First-principles data

r²SCAN+D4 predicts that rhombohedral As₂Te₃ (+1.5% biaxial strain in the (0001) plane) has an energy relative to the unstrained cell of 3.517 meV/atom and a mean in-plane stress, positive in tension of 1.307 GPa.
r²SCAN+D3(BJ) gives V₂PSe₂ (R3̄m) (on the lattice of Ti2PSe2) a density of states within about 0.2 eV of the Fermi level of 0.922 states/eV per atom, a spin polarisation near the Fermi level of 64.86 % and a largest spin moment on one atom of 1.200 μB.
DFT-r2SCAN predicts that Mn5FeCo4 (P4/mmm) (remark: doubtful) has a calculated band gap of 0.00 eV.
DFT-PBEsol predicts that Ta2CrGe3C6 (P3m1) has a density of states within about 0.4 eV of the Fermi level of 0.328 states/eV per atom, a spin polarisation near the Fermi level of 11.70 %, a shear modulus (Hill average) of 88.17 GPa, a Young's modulus (Hill average) of 228.8 GPa, an elastic constant C11 of 361.8 GPa and an elastic constant C12 of 121.8 GPa.
rVV10 gives C₄H₁₀Te (P1) a density of 2.107 g/cm³, a mean distance to the nearest neighbour of 1.179 Å, a lattice constant a of 4.984 Å, a lattice constant b of 5.379 Å, a lattice constant c of 11.01 Å and a mean distance from the Te site to its first shell of neighbours of 1.695 Å.
r²SCAN+D3(BJ) gives rhombohedral S (+2.25% biaxial strain in the (0001) plane) a hole mass (harmonic mean over directions) of 2.409 m_e, an energy relative to the unstrained cell of 2.149 meV/atom and a mean in-plane stress, positive in tension of 0.721 GPa.
DFT (LDA) predicts that V₆GaIr (Pm3̄) (remark: doubtful: it includes the strain energy of another functional's geometry) has a formation energy of -0.37 eV/atom.
DFT-HSE06 predicts that CdSnSeTe (P6₃mc) has a calculated smallest direct gap of 0.818 eV and a hole mass (harmonic mean over directions) of 0.299 m_e.
HSE12 gives Ga6TeSe2S3 (P3m1) a calculated band gap of 1.14 eV.
mBJ predicts that HgTe (P42/mnm) (remark: doubtful: the gap is so narrow that the bands may be crossed or inverted) has a calculated smallest direct gap of 0.034 eV. In experiments on HgTe (zincblende, F-43m), the band gap is 0.0 eV (298 K, zero-gap, direct).
DFT-r2SCAN gives HfTa₂Fe₃ (P4/mmm) (on the lattice of NbTa2Fe3) a transverse speed of sound in a polycrystal of 2.581 km/s and an elastic Debye temperature of 353.0 K.
DFT-r2SCAN predicts that Fr₂AgCl₆ (Fm3̄m) (at 6 GPa) has a lattice constant a of 9.649 Å, a density of 5.668 g/cm³, a mean distance to the nearest neighbour of 2.638 Å, a shortest distance from Cl to its first shell of neighbours of 2.417 Å, a longest distance from Cl to its first shell of neighbours of 2.417 Å and a change in volume of -20.09 %.